- free pair of neutral silicon and gold atoms, lowest electronic state found, classical scattering, repulsive part of the potential, vs. center-of-mass energy: scalar-relativistic LDA (remark: not checked against measurements) cross section for momentum transfer at an energy of 100 eV 3.95 Å², cross section for momentum transfer at an energy of 300 eV 2.51 Å², cross section for momentum transfer at an energy of 1000 eV 1.32 Å², cross section for momentum transfer at an energy of 3000 eV 0.669 Å²
- free pair of neutral niobium and iodine atoms, lowest electronic state found, classical scattering, repulsive part of the potential, vs. center-of-mass energy: scalar-relativistic CCSD(T) (remark: not checked against measurements) cross section for momentum transfer at an energy of 100 eV 5.73 Å², cross section for momentum transfer at an energy of 300 eV 3.56 Å², cross section for momentum transfer at an energy of 1000 eV 1.92 Å², cross section for momentum transfer at an energy of 3000 eV 1.04 Å²
- free pair of neutral technetium and barium atoms, lowest electronic state found, classical scattering, repulsive part of the potential, vs. center-of-mass energy: scalar-relativistic LDA (remark: not checked against measurements) cross section for momentum transfer at an energy of 100 eV 5.23 Å², cross section for momentum transfer at an energy of 300 eV 3.47 Å², cross section for momentum transfer at an energy of 1000 eV 1.96 Å², cross section for momentum transfer at an energy of 3000 eV 1.06 Å²
- an isolated pair of neutral B and Ar atoms, lowest electronic state found, classical scattering by the repulsive part of the potential, by centre-of-mass energy: scalar-relativistic PBE0 (remark: not checked against measurements) cross section for momentum transfer at an energy of 100 eV 2.07 Å², cross section for momentum transfer at an energy of 300 eV 1.02 Å², cross section for momentum transfer at an energy of 1000 eV 0.393 Å², cross section for momentum transfer at an energy of 3000 eV 0.144 Å²
- free pair of neutral selenium and platinum atoms, lowest electronic state found, classical scattering, repulsive part of the potential, vs. center-of-mass energy: scalar-relativistic MP2 (remark: not checked against measurements) cross section for momentum transfer at an energy of 100 eV 4.74 Å², cross section for momentum transfer at an energy of 300 eV 3.17 Å², cross section for momentum transfer at an energy of 1000 eV 1.81 Å², cross section for momentum transfer at an energy of 3000 eV 0.999 Å²
- free pair of neutral silicon and copper atoms, lowest electronic state found, classical scattering, repulsive part of the potential, vs. center-of-mass energy: scalar-relativistic PBE0 (remark: not checked against measurements) cross section for momentum transfer at an energy of 100 eV 2.85 Å², cross section for momentum transfer at an energy of 300 eV 1.74 Å², cross section for momentum transfer at an energy of 1000 eV 0.877 Å², cross section for momentum transfer at an energy of 3000 eV 0.408 Å²
- free pair of neutral carbon and zinc atoms, lowest electronic state found, classical scattering, repulsive part of the potential, vs. center-of-mass energy: scalar-relativistic PBE0 (remark: not checked against measurements) cross section for momentum transfer at an energy of 100 eV 2.03 Å², cross section for momentum transfer at an energy of 300 eV 1.12 Å², cross section for momentum transfer at an energy of 1000 eV 0.533 Å², cross section for momentum transfer at an energy of 3000 eV 0.220 Å²
- free pair of neutral calcium and cadmium atoms, lowest electronic state found, classical scattering, repulsive part of the potential, vs. center-of-mass energy: scalar-relativistic PBE0 (remark: not checked against measurements) cross section for momentum transfer at an energy of 100 eV 4.33 Å², cross section for momentum transfer at an energy of 300 eV 2.57 Å², cross section for momentum transfer at an energy of 1000 eV 1.38 Å², cross section for momentum transfer at an energy of 3000 eV 0.691 Å²
- free pair of neutral xenon and thallium atoms, lowest electronic state found, classical scattering, repulsive part of the potential, vs. center-of-mass energy: scalar-relativistic Hartree-Fock (remark: not checked against measurements) cross section for momentum transfer at an energy of 100 eV 6.39 Å², cross section for momentum transfer at an energy of 300 eV 4.10 Å², cross section for momentum transfer at an energy of 1000 eV 2.38 Å², cross section for momentum transfer at an energy of 3000 eV 1.32 Å²
- free pair of neutral iodine and tantalum atoms, lowest electronic state found, classical scattering, repulsive part of the potential, vs. center-of-mass energy: scalar-relativistic r2SCAN (remark: not checked against measurements) cross section for momentum transfer at an energy of 100 eV 5.85 Å², cross section for momentum transfer at an energy of 300 eV 3.73 Å², cross section for momentum transfer at an energy of 1000 eV 2.11 Å², cross section for momentum transfer at an energy of 3000 eV 1.19 Å²
- free pair of neutral chlorine and thallium atoms, lowest electronic state found, classical scattering, repulsive part of the potential, vs. center-of-mass energy: scalar-relativistic Hartree-Fock (remark: not checked against measurements) cross section for momentum transfer at an energy of 100 eV 4.59 Å², cross section for momentum transfer at an energy of 300 eV 2.79 Å², cross section for momentum transfer at an energy of 1000 eV 1.51 Å², cross section for momentum transfer at an energy of 3000 eV 0.770 Å²
- free pair of neutral sulfur and iodine atoms, lowest electronic state found, classical scattering, repulsive part of the potential, vs. center-of-mass energy: scalar-relativistic LDA (remark: not checked against measurements) cross section for momentum transfer at an energy of 100 eV 4.54 Å², cross section for momentum transfer at an energy of 300 eV 2.69 Å², cross section for momentum transfer at an energy of 1000 eV 1.35 Å², cross section for momentum transfer at an energy of 3000 eV 0.647 Å²
- free pair of neutral krypton and thallium atoms, lowest electronic state found, classical scattering, repulsive part of the potential, vs. center-of-mass energy: scalar-relativistic Hartree-Fock (remark: not checked against measurements) cross section for momentum transfer at an energy of 100 eV 5.55 Å², cross section for momentum transfer at an energy of 300 eV 3.48 Å², cross section for momentum transfer at an energy of 1000 eV 1.97 Å², cross section for momentum transfer at an energy of 3000 eV 1.07 Å²
- an isolated pair of neutral Na and Fe atoms, lowest electronic state found, classical scattering by the repulsive part of the potential, by centre-of-mass energy: scalar-relativistic ωB97M-V (remark: not checked against measurements) cross section for momentum transfer at an energy of 100 eV 2.75 Å², cross section for momentum transfer at an energy of 300 eV 1.52 Å², cross section for momentum transfer at an energy of 1000 eV 0.705 Å², cross section for momentum transfer at an energy of 3000 eV 0.325 Å²
- free pair of neutral hydrogen and krypton atoms, lowest electronic state found, classical scattering, repulsive part of the potential, vs. center-of-mass energy: scalar-relativistic PBE0 (remark: not checked against measurements) cross section for momentum transfer at an energy of 100 eV 1.01 Å², cross section for momentum transfer at an energy of 300 eV 0.433 Å², cross section for momentum transfer at an energy of 1000 eV 0.146 Å², cross section for momentum transfer at an energy of 3000 eV 0.0465 Å²
- free pair of neutral fluorine and zinc atoms, lowest electronic state found, classical scattering, repulsive part of the potential, vs. center-of-mass energy: scalar-relativistic LDA (remark: not checked against measurements) cross section for momentum transfer at an energy of 100 eV 2.40 Å², cross section for momentum transfer at an energy of 300 eV 1.38 Å², cross section for momentum transfer at an energy of 1000 eV 0.662 Å², cross section for momentum transfer at an energy of 3000 eV 0.305 Å²